r2SCAN gives Ru₅TiSi₄ (R-3m) a magnetization M of 0.00 μB/atom. r2SCAN predicts that MoYN₃ (Pna2₁) has a magnetization M of 0.00 μB/atom.